DFT results

Calculations on Sb₈Se₃ (R3̄m) with r²SCAN+D4 yield a Wulff shape elongation of 1, a flatness of the equilibrium crystal habit of 2.27, a largest {hkl} Wulff area fraction of 52 %, a mean specific surface energy of the Wulff polyhedron of 0.30 J/m², a formation energy ΔEf for a 5 nm crystallite of -0.023 eV/atom and a sphericity of the equilibrium crystal shape of 0.78.
With r²SCAN, we obtain for Sc5Hf5Si6 (Amm2) a Wulff shape elongation of 1.03, a flatness of the equilibrium crystal habit of 1.08, a mean specific surface energy of the Wulff polyhedron of 1.78 J/m², a formation energy ΔEf for a 5 nm crystallite of -0.497 eV/atom and a sphericity of the equilibrium crystal shape of 0.95.
Calculations on Sr₃Bi₂O (Cmcm) with r²SCAN+rVV10 yield a Wulff shape elongation of 1.02, a flatness of the equilibrium crystal habit of 1.19, a largest {hkl} Wulff area fraction of 21 %, a mean specific surface energy of the Wulff polyhedron of 0.665 J/m², a formation energy ΔEf for a 5 nm crystallite of -1.505 eV/atom and a sphericity of the equilibrium crystal shape of 0.95.
Calculations on LaSeS (P2₁/c) with r²SCAN+rVV10 yield a Wulff shape elongation of 1.04, a flatness of the equilibrium crystal habit of 1.14, a largest {hkl} Wulff area fraction of 32 %, a mean specific surface energy of the Wulff polyhedron of 0.75 J/m², a formation energy ΔEf for a 5 nm crystallite of -1.983 eV/atom and a sphericity of the equilibrium crystal shape of 0.93.
With r²SCAN, we obtain for K3Ta(O2)4 (I-42m) a Wulff shape elongation of 1, a flatness of the equilibrium crystal habit of 1.17, a largest {hkl} Wulff area fraction of 68 %, a mean specific surface energy of the Wulff polyhedron of 0.37 J/m², a formation energy ΔEf for a 5 nm crystallite of -1.528 eV/atom and a sphericity of the equilibrium crystal shape of 0.92.
With r²SCAN, we obtain for Nb₅B₆ (Cmmm) a Wulff shape elongation of 1.02, a flatness of the equilibrium crystal habit of 1.05, a mean specific surface energy of the Wulff polyhedron of 3.09 J/m², a formation energy ΔEf for a 5 nm crystallite of -0.578 eV/atom and a sphericity of the equilibrium crystal shape of 0.95.
With r²SCAN, we obtain for Ni₂ZnB (C2/m) a Wulff shape elongation of 1.07, a flatness of the equilibrium crystal habit of 1.05, a largest {hkl} Wulff area fraction of 22 %, a mean specific surface energy of the Wulff polyhedron of 1.92 J/m², a formation energy ΔEf for a 5 nm crystallite of -0.136 eV/atom and a sphericity of the equilibrium crystal shape of 0.95.
Calculations on Sr₃Bi₅ (Fdd2) with r²SCAN yield a Wulff shape elongation of 1.06, a flatness of the equilibrium crystal habit of 1.127, a largest {hkl} Wulff area fraction of 20 %, a mean specific surface energy of the Wulff polyhedron of 0.39 J/m², a formation energy ΔEf for a 5 nm crystallite of -0.643 eV/atom and a sphericity of the equilibrium crystal shape of 0.95.